Relaxed structures from a DFT study of Sn on Ga's site near the interface of amorphous HfO2 on amorphous InGa3Zn2O8

They can include metastable forms and reference structures, such as a clean host or a free molecule. Learned potentials proposed many of the starting structures, and made any amorphous part.

A periodic cell (Ga59Hf80In20O320SnZn40, net moment 1 μB), relaxed in HSE06:
520
Lattice="11 11 0 -11 11 0 0 0 25.96" pbc="T T T"
O -4.8 8.352 0.006
Ga 0.885 4.94 0.136
Ga 0.862 15.755 0.15
O 0.662 1.395 0.405
Sn 1.804 9.364 0.384
Ga -9.227 9.345 0.549
O 0.556 12.286 0.476
O 4.542 5.755 0.699
O -6.786 10.975 0.663
O 4.513 11.005 0.678
O 4.479 16.716 0.715
O 0.464 19.072 0.842
O -0.676 5.952 0.909
O -7.6 8.436 0.888
O 3.652 8.475 0.948
O -0.736 16.79 0.915
Zn -6.258 12.882 0.965
Zn 4.843 12.913 1.038
In -1.2 2.51 1.14
O 0.007 8.38 1.11
In -1.248 13.38 1.091
O 7.783 9.971 1.247
O -3.382 9.957 1.275
O 1.829 5.599 1.62
O 1.808 16.484 1.628
O -3.857 5.812 1.716
Zn -3.747 11.853 1.672
Zn 7.377 11.854 1.688
O -3.788 16.802 1.673
Zn -4.068 7.916 1.795
Zn 7.125 7.916 1.753
In -1.186 20.801 1.827
O -9.969 10.37 1.937
In -1.411 9.733 1.977
O 1.353 10.429 2.028
Ga -6.555 9.768 2.094
Ga 4.665 9.791 2.107
O -4.791 13.588 2.134
Zn -5.279 15.546 2.056
Zn 5.662 15.577 2.076
Ga -9.591 12.297 2.152
Ga 1.449 12.311 2.176
O -7.848 13.041 2.184
O 3.209 13.032 2.214
O 6.252 13.667 2.174
Ga 0.486 17.735 2.233
Ga 0.506 6.834 2.275
O -1.963 18.772 2.35
O 0.611 3.059 2.413
In 3.547 6.761 2.412
O 0.63 14.025 2.421
In 3.425 17.751 2.417
O -2.233 7.726 2.487
O -1.683 11.818 2.483
O 9.38 11.881 2.485
O -2.092 14.666 2.545
Ga -2.101 16.551 2.527
O -2.033 3.801 2.606
Ga -2.162 5.694 2.614
Zn 2.591 3.867 2.689
Zn 2.622 14.847 2.712
O -5.852 8.064 2.87
O 5.336 8.055 2.871
O 1.826 7.908 2.993
O -5.271 11.034 2.986
O 5.917 11.087 2.987
O 1.689 18.819 3.134
O 4.23 4.901 3.341
O 4.206 15.939 3.384
O -0.406 5.865 3.544
O -7.699 10.158 3.482
O -0.413 16.757 3.531
O 3.593 10.138 3.597
Zn -3.447 13.822 3.626
Zn 7.575 13.937 3.625
Ga -9.526 9.626 3.73
Ga 1.778 9.677 3.717
Zn -6.978 12.009 3.703
Zn 4.161 12.042 3.724
Ga 0.119 4.116 3.882
Ga 0.171 15.049 3.908
O -0.688 20.632 3.976
O -0.936 9.642 4.061
O 1.189 11.719 4.125
O -9.832 11.761 4.078
O -2.816 17.027 4.278
O -2.788 5.987 4.42
O 1.872 4.333 4.542
Ga 6.804 10.649 4.506
Ga -4.31 10.652 4.482
In -0.924 11.754 4.521
In 10.097 11.801 4.508
In -1.942 18.932 4.483
In -2.108 7.962 4.612
O 1.894 15.279 4.592
Ga -5.669 7.855 4.736
Ga 5.477 7.889 4.722
O 7.131 8.888 4.749
O -4.04 8.882 4.759
O 3.482 6.906 4.858
O -3.012 11.962 4.941
O 3.447 17.916 4.911
O -0.745 2.98 5.043
O 8.062 11.959 4.99
O -0.747 13.934 5.043
Ga 3.455 5.064 5.138
O 6.606 14.538 5.129
O -4.406 14.561 5.078
Ga 3.454 16.066 5.179
O -7.337 12.974 5.272
O 3.697 12.976 5.284
O 1.603 9.228 5.524
Ga -3.786 16.182 5.543
Ga -3.828 5.167 5.628
O 1.581 20.291 5.59
O -5.14 6.425 5.736
O 5.905 6.434 5.719
O 5.875 11.247 5.98
O -5.172 11.256 5.991
In -9.106 12.253 6.023
In 1.914 12.28 6.024
Ga 2.779 8.001 6.134
Zn -5.942 13.906 6.161
Zn 5.062 13.902 6.206
Ga 2.72 19.027 6.163
O 4.582 8.679 6.349
O -6.477 8.69 6.383
O -1.27 18.879 6.444
O -1.299 7.904 6.511
O -0.195 0.329 6.568
Zn 0.009 9.317 6.639
O -0.198 11.315 6.574
Zn -0.017 20.323 6.687
Ga -0.56 3.4 6.812
O 4.064 4.538 6.819
Ga -3.575 12.103 6.764
Ga 7.454 12.112 6.786
Ga -0.564 14.385 6.81
O 4.065 15.53 6.853
Ga -6.282 10.38 7.128
Ga 4.741 10.374 7.099
O 1.047 2.647 7.321
O -0.479 5.142 7.313
O -3.084 5.184 7.336
O 1.047 13.643 7.327
O -0.47 16.128 7.302
O -3.059 16.179 7.265
Zn -5.365 7.244 7.429
Zn 5.666 7.222 7.419
O -7.995 11.01 7.392
O 3.013 10.979 7.36
O -1.913 2.326 7.592
O -4.69 13.331 7.575
O -1.922 13.315 7.577
O 6.318 13.318 7.6
Ga -1.884 17.603 7.617
Ga -1.886 6.597 7.654
O 2.048 7.419 7.708
O 2.017 18.417 7.736
O -2.72 10.759 7.785
O 8.303 10.761 7.806
O -3.621 7.643 8.244
O 7.406 7.641 8.236
Ga -1.104 11.627 8.198
Ga 9.912 11.641 8.208
Zn 0.92 5.893 8.281
Zn 0.913 16.875 8.294
O -5.24 10.394 8.623
O 5.769 10.391 8.605
In -3.316 3.596 8.712
O 0.407 9.787 8.652
In -3.314 14.607 8.677
O 0.39 20.806 8.668
Ga 4.208 4.671 8.756
Ga 4.204 15.664 8.79
O -6.469 6.65 8.905
O 4.543 6.654 8.889
Ga -3.564 9.412 8.856
Ga 7.44 9.41 8.856
Ga -8.816 10.337 8.902
Ga 2.192 10.332 8.887
Zn 1.778 2.657 9.023
Zn 1.769 13.652 9.033
O -0.804 6.886 9.235
Zn 5.474 12.518 9.195
Zn -5.537 12.556 9.19
O -7.232 13.884 9.151
O 3.764 13.868 9.161
O -0.81 17.889 9.214
Ga 2.849 7.388 9.448
Ga 2.84 18.384 9.461
O 2.368 5.463 9.596
O -7.559 9.176 9.579
O 3.45 9.175 9.578
O -4.989 15.637 9.555
O 6.001 15.628 9.591
O 2.361 16.454 9.612
Ga -0.277 8.684 10.008
O -9.054 11.777 9.973
O 1.95 11.77 9.963
O -1.102 11.98 10.027
O 9.905 11.992 10.039
Ga -0.286 19.681 10.014
O -2.056 9.315 10.12
O 8.941 9.315 10.13
O 7.176 13.045 10.111
O -3.826 13.06 10.097
In -4.681 6.64 10.193
In 6.318 6.636 10.194
O -2.138 15.158 10.443
O -2.131 4.152 10.468
O -4.578 8.834 10.485
O 6.418 8.827 10.48
O 1.341 7.826 10.604
O 1.328 18.825 10.607
Ga -1.448 5.864 10.701
Ga -6.14 9.894 10.656
Ga 4.855 9.876 10.675
Ga -1.45 16.862 10.683
O 1.132 3.146 10.766
O -6.181 11.714 10.775
O 4.826 11.694 10.784
O 1.113 14.14 10.77
Ga -2.693 11.943 11.014
Ga 8.315 11.93 11.021
Zn -10.517 11.439 11.137
Zn 0.481 11.443 11.13
O -2.86 6.853 11.177
In -7.697 13.001 11.209
In 3.313 12.988 11.204
O -2.86 17.851 11.174
Ga 1.847 4.81 11.399
Ga 1.836 15.797 11.413
Zn -3.754 14.481 11.567
Zn 7.25 14.469 11.579
O 3.533 4.018 11.703
O -0.019 5.319 11.697
Ga -3.049 8.812 11.673
Ga 7.947 8.801 11.677
O 3.524 15.007 11.707
O -0.032 16.321 11.699
O 0.088 9.596 11.849
O -5.919 6.667 11.868
O 5.087 6.666 11.872
O 0.085 20.596 11.854
In -0.709 3.144 12.039
In -0.717 14.145 12.048
O -3.298 10.691 12.208
O 7.696 10.679 12.207
O -6.486 9.372 12.367
O 4.515 9.364 12.389
Ga 4.728 5.053 12.535
Ga 1.134 8.032 12.492
O -2.631 13.106 12.503
O 8.371 13.092 12.509
Ga 4.722 16.052 12.525
Ga 1.13 19.033 12.494
O -0.011 1.287 12.817
O 2.11 6.316 12.823
O -0.006 12.288 12.819
O 2.104 17.317 12.824
O 2.813 11.94 12.919
O -8.185 11.952 12.927
O -4.766 15.123 12.986
O 6.218 15.11 12.975
Zn -5.311 8.063 13.17
Zn 5.693 8.055 13.188
O 1.273 3.709 13.348
O 1.273 14.718 13.346
O -0.408 7.397 13.401
O -3.405 8.249 13.36
O 7.597 8.241 13.366
O -0.409 18.404 13.414
Zn -0.612 10.413 13.465
Zn 10.385 10.414 13.466
Zn -7.546 10.219 13.612
Zn 3.446 10.216 13.628
O -1.293 4.201 13.809
O -1.292 15.198 13.823
Hf 0.26 5.515 13.873
Hf 0.252 16.52 13.879
O 2.104 19.617 14.049
Hf 1.557 1.928 14.108
O 2.107 8.61 14.056
Hf -3.576 11.804 14.093
Hf 7.421 11.795 14.082
Hf 1.575 12.936 14.102
O 4.303 5.239 14.379
O 4.303 16.242 14.373
Zn -2.084 7.447 14.509
Zn -2.075 18.468 14.529
Hf 3.183 6.924 14.709
O -2.07 10.68 14.732
O 8.931 10.677 14.728
O -5.265 13.033 14.717
O 5.74 13.012 14.706
Hf 3.18 17.923 14.7
O -6.082 7.943 14.95
O 4.929 7.927 14.971
Hf 5.74 15.006 15.035
O -10.463 10.807 15.059
O 0.536 10.777 15.056
Hf -5.256 15.021 15.054
O -4.881 10.622 15.256
O 6.133 10.601 15.263
O -2.514 13.128 15.345
O 8.474 13.127 15.33
O 1.671 5.675 15.369
O 1.663 16.684 15.368
O -7.702 10.578 15.51
O 3.297 10.575 15.531
O -7.978 13.437 15.501
O 3.051 13.435 15.485
O -3.664 5.041 15.582
O -0.914 5.938 15.614
O -3.666 16.052 15.619
O -0.916 16.94 15.627
O 0.39 2.207 15.761
Hf -1.857 4.076 15.808
O 0.429 13.169 15.767
Hf -1.857 15.083 15.822
O -3.051 7.875 16.137
Hf -9.425 9.455 16.143
Hf -1.043 11.838 16.11
Hf 9.94 11.849 16.102
Hf -6.412 11.989 16.097
Hf 4.623 11.965 16.111
Hf 1.578 9.454 16.161
O -3.026 18.891 16.157
Hf 6.178 8.846 16.421
Hf -4.838 8.856 16.404
O 2.72 7.676 16.6
O 2.714 18.685 16.587
O 0.004 8.098 16.698
O 0 19.11 16.712
O 5.421 14.949 17.019
O -5.598 14.954 17.041
O -0.036 4.129 17.067
Hf 0.688 6.197 17.078
Hf 1.851 13.978 17.142
O -0.035 15.093 17.057
Hf 0.681 17.195 17.084
Hf 1.821 2.989 17.153
O -5.514 7.19 17.536
O -0.875 10.367 17.49
O 10.091 10.39 17.506
O 5.503 7.173 17.562
O -5.082 12.214 17.599
O 5.984 12.202 17.595
O -2.546 4.293 17.717
Hf -1.865 8.491 17.709
O -2.547 15.243 17.735
Hf -4.142 5.633 17.783
Hf -4.14 16.591 17.82
Hf -1.86 19.484 17.752
O -1.473 1.863 17.866
O -6.064 9.709 17.904
O -3.514 9.699 17.859
O 4.941 9.707 17.89
O 7.487 9.671 17.907
O -8.85 10.104 17.875
O 2.138 10.071 17.919
O -1.458 12.794 17.898
O -7.527 12.875 17.887
O 3.529 12.857 17.862
O 2.178 4.823 18.02
O 2.186 15.819 17.994
Hf -7.325 8.076 18.425
Hf 3.716 8.064 18.43
O 1.025 1.777 18.561
O 1.102 12.774 18.558
O -2.743 6.858 18.663
O -2.75 17.818 18.683
Hf -5.753 13.837 18.807
Hf 5.307 13.835 18.775
Hf -0.938 3.679 18.907
O -0.227 5.782 18.926
Hf -0.92 14.602 18.91
O -0.237 16.724 18.912
O 1.686 7.507 18.982
O 1.65 18.488 18.966
Hf -4.64 10.926 19.163
Hf 6.432 10.933 19.205
Hf 10.09 11.46 19.231
Hf -0.964 11.358 19.271
Hf -8.353 11.497 19.316
Hf 2.699 11.5 19.299
O -4.897 15.725 19.447
O 6.089 15.769 19.393
O -0.847 8.467 19.515
O -0.866 19.388 19.549
O 3.835 17.454 19.645
O 3.846 6.428 19.669
O -4.116 13.083 19.783
O 6.937 13.103 19.794
Hf 1.785 5.621 19.93
O 4.662 11.931 19.95
Hf 1.786 16.594 19.902
O -6.406 11.942 19.981
O -7.778 9.41 20.08
O 3.3 9.408 20.085
O -2.708 10.785 20.084
O 8.395 10.806 20.105
O -10.234 10.768 20.152
O 0.764 10.789 20.212
O 0.733 3.91 20.337
O -2.123 4.567 20.275
O 0.751 14.858 20.321
O -2.113 15.481 20.291
Hf -1.541 6.551 20.445
O -1.089 13.025 20.44
O 4.188 14.446 20.379
O -6.836 14.457 20.441
Hf -1.527 17.461 20.445
O -1.148 2.111 20.456
Hf 1.006 8.77 20.46
Hf 0.953 19.751 20.502
O -4.956 9.726 20.863
O 6.175 9.728 20.893
O 2.423 12.547 21.131
O -8.672 12.61 21.134
Hf 4.759 16.328 21.137
Hf 4.726 5.336 21.205
O 0.421 6.855 21.277
O -3.03 7.667 21.276
Hf -3.454 14.274 21.255
Hf 7.645 14.264 21.272
O 0.412 17.747 21.256
O -2.905 18.663 21.332
Hf 0.614 13.22 21.5
Hf 0.537 2.308 21.556
O 2.668 16.569 21.713
O 2.65 5.65 21.767
Hf -3.065 9.613 21.751
Hf 8.151 9.613 21.78
O -4.337 4.919 21.937
Hf -6.689 9.024 21.867
Hf 4.407 9.085 21.87
O -0.91 9.411 21.907
O -0.668 20.436 21.925
O -5.75 7.168 22.008
O 5.269 7.204 22.038
Hf -6.823 13.012 21.998
Hf 4.272 13.046 21.953
O -4.375 15.931 21.982
O 2.289 8.513 22.139
O 2.269 19.395 22.127
O -1.853 5.788 22.479
O -6.813 10.95 22.52
O 4.372 11.008 22.501
O -4.817 13.158 22.49
O 6.284 13.186 22.509
O -1.856 16.688 22.534
O 4.305 15.016 22.833
O -2.237 2.845 22.921
Hf -3.799 6.666 22.935
O -2.319 13.751 22.854
O -6.783 14.982 22.9
Hf -3.742 17.678 22.958
Hf 1.62 17.706 23.049
O 0.498 3.514 23.133
Hf 1.663 6.859 23.08
O 0.556 14.357 23.115
O 0.373 11.87 23.238
O 0.422 0.966 23.252
O -3.945 8.7 23.437
O 7.135 8.742 23.413
O -2.554 10.828 23.388
O 8.743 10.708 23.465
Hf -0.602 10.189 23.632
Hf -0.255 21.12 23.738
Hf -1.302 4.433 23.839
Hf -1.259 15.226 23.779
O 3.333 12.849 23.926
O -6.802 8.904 24.018
O -7.856 12.712 24.03
O 0.373 19.148 23.962
O 0.439 8.413 24.12
O 4.245 9.032 24.066
O 3.125 6.417 24.398
Hf -3.9 13.19 24.373
Hf 7.195 13.267 24.409
O 3.076 17.266 24.388
O -5.227 5.942 24.453
O 0.302 5.905 24.464
O 5.813 5.964 24.451
Hf 4.183 11.023 24.534
O 0.302 16.718 24.483
Hf -7.122 10.85 24.552
Hf 1.265 2.227 24.678
O -2.555 6.691 24.733
O -5.009 11.333 24.706
O 6.265 11.348 24.677
Hf 1.367 12.966 24.714
Hf 4.119 15.387 24.734
Hf 4.164 4.512 24.784
O -2.591 17.783 24.763
O -9.149 10.277 24.941
O -2.946 14.952 24.934
O -2.956 4.047 24.967
Hf -3.633 9.902 25.113
Hf 7.591 9.879 25.096
O 2.18 10.89 25.051
Hf -6.434 7.394 25.325
Hf 4.69 7.494 25.317
O -1.607 9.395 25.306
O 2.335 3.881 25.447
Hf -0.859 7.433 25.39
O -5.573 14.024 25.396
O 5.474 14.002 25.402
Hf -0.789 18.305 25.367
O -0.311 3.58 25.534
O -0.312 14.398 25.49
O 2.329 14.705 25.491
O -1.331 20.408 25.463
Zn -3.803 5.539 25.803
Zn -3.722 16.483 25.762
O 6.355 8.374 25.941
O -2.814 12.325 25.876
O 8.296 12.47 25.939
